Crystal	Case	Functional	Remark	Migration energy of the W–vacancy pair on Ir sites along [-101] [eV]	Migration energy of the W–vacancy pair on Ir sites along [1-21] [eV]
migration of tungsten in the plane of the coincidence interface between Ir(111) and the Ti-terminated (111) face of TiN	surface cell ratio 16:13, misorientation 13.9°, ε1 = 0.8% and ε2 = 0.8% in TiN	RPBE	the same calculation in r2SCAN missed its lab check; an idealized interface; metastable, as the host can rebuild around the defect	2.95	2.95